DFT results

compound	symmetry	functional	result
Si₂Tc	I4/mmm	DFT-PBE	density 6.48 g/cm³; energy above competing phases 134 meV/atom; cohesive energy 5.72 eV/atom; states at Fermi level 0.51 per eV per atom
3R-CNb₂S₂	-	r²SCAN+D3	density 5.54 g/cm³; states at Fermi level 0.16 per eV per atom
P₃Pd₅Tl	Cmcm	DFT (r2SCAN)	density 8.92 g/cm³; energy above competing phases 80 meV/atom; cohesive energy 4.01 eV/atom; states at Fermi level 0.40 per eV per atom
CaNi	R3̄m	DFT (r2SCAN)	density 3.32 g/cm³; cohesive energy 3.48 eV/atom; states at Fermi level 0.647 per eV per atom
K₂MoO₆Zr	Fm3̄m	DFT (r2SCAN)	density 4.60 g/cm³; energy above competing phases 82 meV/atom; cohesive energy 5.64 eV/atom
MgNb₂O₄	Pnnm	DFT (r2SCAN)	density 5.83 g/cm³; energy above competing phases -10 meV/atom; cohesive energy 6.46 eV/atom
YGaGe	P3m1	DFT (r2SCAN)	density 6.08 g/cm³; states at Fermi level 0.127 per eV per atom
GaMn₂V	Fm3̄m	DFT (r2SCAN)	density 6.91 g/cm³; energy above competing phases -42 meV/atom; cohesive energy 3.80 eV/atom; states at Fermi level 0.49 per eV per atom
CsNi₂Te₂	I4/mmm	r²SCAN+rVV10	density 6.49 g/cm³; energy above competing phases 42 meV/atom; cohesive energy 3.60 eV/atom; states at Fermi level 0.33 per eV per atom
F₆HfTl₂	P3̄m1	DFT (r2SCAN)	density 7.51 g/cm³; energy above competing phases 10 meV/atom; cohesive energy 4.92 eV/atom
InO₃Rb₃	P6₃/m	r²SCAN+rVV10	density 4.13 g/cm³; energy above competing phases 153 meV/atom; cohesive energy 3.38 eV/atom
Br₂CsIn	P4/mmm	vdW-DF-cx	density 4.98 g/cm³